Simulation summary

| formula | space group | system | functional | remark | result |
|---|---|---|---|---|---|
| diamond cubic Si | Fd-3m | C on Si's site next to a vacancy of Si, charge +1, spin 1/2, about C3v symmetry, nucleus: Si with 4 Si at 2.35 to 2.36 Å, 4.06 Å from the atom with the most spin, mean of 3 alike | PBEsol on HSE06 geometries | sensitive to the k-mesh | site spin magnetisation (Voronoi-cell integration) 0.004 electrons |
| amorphous Ga-Zn oxide (Ga:Zn = 5:1) | - | Ga atom (bonded to 5 O; 3.87 Å from the defect) at interstitial H (charge +1; as a hydroxyl; nearest metals Zn at 2.4 Å, Ga at 2.6 Å, Ga at 2.6 Å, Zn at 2.8 Å and Zn at 2.8 Å) | r2SCAN | not checked against measurements; a learned potential made the glass; without the cell's charged background, about 0.2 eV higher per unit of positive charge; with the core hole its sign may differ | initial-state Ga 1s core-level shift (CLS) from the mean Ga binding energy in the defect-free film 0.21 eV; Ga 1s binding energy shift in the initial-state approximation, relative to the same atom without the defect 0.02 eV |
| SiC | P63mc | single Shockley stacking fault (3,1) on (0001), 4H polytype, Zhdanov numbers counted towards the Si face, with 2×10²⁰ free holes per cm³ | r2SCAN | not checked against measurements | fault energy per unit area 14.8 mJ/m² |
| SiO₂ on Si₀.₇₅Ge₀.₂₅(110) pseudomorphic to Si | - | Si vacancy (charge -2; 4.5 Å into the Si0.75Ge0.25 from the interface; nearest its centre are Ge at 1.7 Å, Si at 2.1 Å and Si at 2.1 Å) in a stack | PBEsol on HSE06 geometries | atoms' shifts narrowly missed their lab check; one small model of the interface | defect-induced Ge 2p core-level binding-energy shift without final-state effects, for an individual atom 1.7 Å from the defect centre -0.39 eV; defect-induced Si 2p core-level binding energy shift (initial-state approximation, single atom at 2.1 Å from the defect centre, lower-valued of 2 groups there) -0.71 eV; defect-induced Si 2p core-level binding energy shift (initial-state approximation, single atom at 2.1 Å from the defect centre, higher-valued of 2 groups there) -0.24 eV; defect-induced Si 2p core-level binding-energy shift without final-state effects, for an individual atom 2.3 Å from the defect centre -1.31 eV; defect-induced Ge 2p core-level binding-energy shift without final-state effects, for an individual atom 3.4 Å from the defect centre -0.40 eV; defect-induced Si 2p core-level binding energy shift (initial-state approximation, single atom at 3.6 Å from the defect centre, lower-valued of 2 groups there) -0.39 eV |
| clean (100) surface of tungsten | - | one impact of a neutral 15 eV He atom, incident along the normal, on a line that passes 0.42 Å from W at the top and 1.76 Å from W 1.5 Å below the top, slab at 0 K, depths below the host's highest atom, negative above it | r²SCAN molecular dynamics | one trajectory, not a mean | kinetic energy (KE) of the bombarding particle after 14.7 fs 12.95 eV; kinetic energy (KE) of the bombarding particle after 17.3 fs 13.57 eV; kinetic energy (KE) of the bombarding particle after 19.8 fs 13.91 eV; kinetic energy (KE) of the bombarding particle after 22.3 fs 14.02 eV; kinetic energy (KE) of the bombarding particle after 24.8 fs 14.06 eV; kinetic energy (KE) of the bombarding particle after 27.3 fs 14.07 eV |
| inward oxygen diffusion at Al₃Ti(110) (Al-terminated) | - | the most weakly bound atom of an adsorbed layer of 10.0 O atoms/nm² (7 per cell), with the others left on the surface, from its most stable site on the surface to that up to 2.15 Å deep | r²SCAN+rVV10 + harmonic transition-state theory on rescaled rev-vdW-DF2 geometries and vibrations | not checked against measurements; the layer reconstructs the surface, and other reconstructions may be lower; metastable, as a structure with one of the layer's atoms under the surface lies lower; rough, as the saddle is mainly a motion of other atoms | log₁₀(k/s⁻¹) at 200 °C 4.9; log₁₀(k/s⁻¹) at 300 °C 6.3; log₁₀(k/s⁻¹) at 400 °C 7.3 |
| Ge-substituted Pca2₁ ZrO₂, 6.25% of cation sites | - | stress-free, one quasi-random Zr30Ge2O64 cell, uniform polarization reversal through the tetragonal structure | LDA | not checked against measurements | ΔE_sw (switching barrier) 22.0 meV per formula unit; energy of the polarization-reversed state with respect to the starting state, for a fixed dopant arrangement 9.4 meV per formula unit; spontaneous polarization P_s (half the switched charge along c) 48.0 μC/cm2 |
| Ir | Fm-3m | Sb on Ir's site at the coherent twin boundary on (111) | PBEsol on r²SCAN geometries | not checked against measurements | ΔE_seg (site adjacent to the fault plane, nearest position, negative = segregation favored) -0.081 eV; segregation energy at the lowest-energy site near the fault (negative = bound) -0.097 eV |